Computed values

At the DFT-r2SCAN level, hexagonal PbNiLu (P-62m) shows a Δa/a (%) per 1% ΔV/V of 0.28 and a percent change in lattice parameter c per 1% change in volume of 0.44.
According to DFT-r2SCAN, MnGaGe (P4/nmm) has a Δa/a (%) per 1% ΔV/V of 0.40 and a percent change in lattice parameter c per 1% change in volume of 0.20.
According to r²SCAN+rVV10, tetragonal ordered Cd0.25Zn0.75Se (P-4m2) has a Δa/a (%) per 1% ΔV/V of 0.35 and a percent change in lattice parameter c per 1% change in volume of 0.30.
At the DFT-r2SCAN level, ErPdTl (P-62m) shows a Δa/a (%) per 1% ΔV/V of 0.22 and a percent change in lattice parameter c per 1% change in volume of 0.55.
According to DFT-r2SCAN, Ni2ZrSb (P63/mmc) has a Δa/a (%) per 1% ΔV/V of 0.26 and a percent change in lattice parameter c per 1% change in volume of 0.48.
According to DFT-r2SCAN, L10 HgPd has a Δa/a (%) per 1% ΔV/V of 0.34 and a percent change in lattice parameter c per 1% change in volume of 0.33.
According to DFT-r2SCAN, hexagonal RuHfGe (P-62m) has a Δa/a (%) per 1% ΔV/V of 0.32 and a percent change in lattice parameter c per 1% change in volume of 0.37.
According to r²SCAN+U, Mo2O3 (R-3c) has a Δa/a (%) per 1% ΔV/V of 0.42 and a percent change in lattice parameter c per 1% change in volume of 0.15.
According to r²SCAN+rVV10, hexagonal AuLaSb (P6_3/mmc) has a Δa/a (%) per 1% ΔV/V of 0.24 and a percent change in lattice parameter c per 1% change in volume of 0.52.
According to DFT-r2SCAN, monoclinic In2Sr2O5 (C2/m) has a Δa/a (%) per 1% ΔV/V of 0.45, an axial strain ε_b (%) at a volume strain of 1% of 0.13 and a percent change in lattice parameter c per 1% change in volume of 0.48.
At the DFT-r2SCAN level, V3Te4 (C2/m) (remark: In frozen waves, with the same functional and other k-points, the mode nearest to the one at 46i cm⁻¹ lies at 24i, so that frequency is doubtful) shows a Δa/a (%) per 1% ΔV/V of 0.38, an axial strain ε_b (%) at a volume strain of 1% of 0.29 and a percent change in lattice parameter c per 1% change in volume of 0.40.
At the DFT-r2SCAN level, orthorhombic Cu2SiSeS2 (Imm2) shows a Δa/a (%) per 1% ΔV/V of 0.33, an axial strain ε_b (%) at a volume strain of 1% of 0.32 and a percent change in lattice parameter c per 1% change in volume of 0.35.
According to r²SCAN+U, tetragonal Fe2TeO6 (P4_2/mnm) has a Δa/a (%) per 1% ΔV/V of 0.40 and a percent change in lattice parameter c per 1% change in volume of 0.21.
At the DFT-r2SCAN level, orthorhombic AlPd2Sr2 (Fdd2) shows a Δa/a (%) per 1% ΔV/V of 0.38, an axial strain ε_b (%) at a volume strain of 1% of 0.22 and a percent change in lattice parameter c per 1% change in volume of 0.40.
At the r²SCAN+rVV10 level, tetragonal AlAgSe2 (P4_2/m) shows a Δa/a (%) per 1% ΔV/V of 0.42 and a percent change in lattice parameter c per 1% change in volume of 0.16.
According to DFT-r2SCAN, orthorhombic MgBa4Si2N6 (Fddd) has a Δa/a (%) per 1% ΔV/V of 0.26, an axial strain ε_b (%) at a volume strain of 1% of 0.46 and a percent change in lattice parameter c per 1% change in volume of 0.28.
According to DFT-r2SCAN, hexagonal Mo3BaSe3 (P6_3/m) has a Δa/a (%) per 1% ΔV/V of 0.44 and a percent change in lattice parameter c per 1% change in volume of 0.13.
At the DFT-r2SCAN level, tetragonal GaCd2AgO4 (I-42m) shows a Δa/a (%) per 1% ΔV/V of -0.09 and a percent change in lattice parameter c per 1% change in volume of 1.17.
At the DFT-r2SCAN level, beta-MoMgO4 (C2/m) shows a Δa/a (%) per 1% ΔV/V of 0.30, an axial strain ε_b (%) at a volume strain of 1% of 0.40 and a percent change in lattice parameter c per 1% change in volume of 0.21.
According to DFT-r2SCAN, orthorhombic Cu3Sr2O5 (Cmmm) has a Δa/a (%) per 1% ΔV/V of 0.20, an axial strain ε_b (%) at a volume strain of 1% of 0.16 and a percent change in lattice parameter c per 1% change in volume of 0.63.
At the DFT-r2SCAN level, NaHSO4·H2O (Cc) shows a Δa/a (%) per 1% ΔV/V of 0.24, an axial strain ε_b (%) at a volume strain of 1% of 0.24 and a percent change in lattice parameter c per 1% change in volume of 0.39.
According to DFT-r2SCAN, BaLa2In2O7 (P42/mnm) has a Δa/a (%) per 1% ΔV/V of 0.32 and a percent change in lattice parameter c per 1% change in volume of 0.35.
At the DFT-r2SCAN level, rhombohedral Ga4Co3 (R-3m) shows a Δa/a (%) per 1% ΔV/V of 0.32 and a percent change in lattice parameter c per 1% change in volume of 0.37.
At the DFT-r2SCAN level, BaZr(PO4)2 (P-3m1) shows a Δa/a (%) per 1% ΔV/V of 0.18 and a percent change in lattice parameter c per 1% change in volume of 0.65.
At the DFT-r2SCAN level, Y4Zr3O12 (P-1) shows a Δa/a (%) per 1% ΔV/V of 0.26, an axial strain ε_b (%) at a volume strain of 1% of 0.28 and a percent change in lattice parameter c per 1% change in volume of 0.46.
At the DFT-r2SCAN level, tetragonal Al2Ru2LaB (P4/mmm) shows a Δa/a (%) per 1% ΔV/V of 0.25 and a percent change in lattice parameter c per 1% change in volume of 0.49.
At the r²SCAN+U level, trigonal V2Mn5Pb3O16 (P-3m1) shows a Δa/a (%) per 1% ΔV/V of 0.31 and a percent change in lattice parameter c per 1% change in volume of 0.38.
At the r²SCAN+U level, LiCaNiF6 (P-31c) shows a Δa/a (%) per 1% ΔV/V of 0.32 and a percent change in lattice parameter c per 1% change in volume of 0.35.
According to DFT-r2SCAN, tetragonal RuSmSi (P4/nmm) has a Δa/a (%) per 1% ΔV/V of 0.19 and a percent change in lattice parameter c per 1% change in volume of 0.62.
According to DFT-r2SCAN, orthorhombic RhYSi (Pnma) has a Δa/a (%) per 1% ΔV/V of 0.29, an axial strain ε_b (%) at a volume strain of 1% of 0.23 and a percent change in lattice parameter c per 1% change in volume of 0.48.
At the DFT-r2SCAN level, orthorhombic InY2SbO7 (Imma) shows a Δa/a (%) per 1% ΔV/V of 0.39, an axial strain ε_b (%) at a volume strain of 1% of 0.27 and a percent change in lattice parameter c per 1% change in volume of 0.34.
According to r²SCAN+U, monoclinic MnP2O6 (C2/c) has a Δa/a (%) per 1% ΔV/V of 0.56, an axial strain ε_b (%) at a volume strain of 1% of 0.15 and a percent change in lattice parameter c per 1% change in volume of 0.37.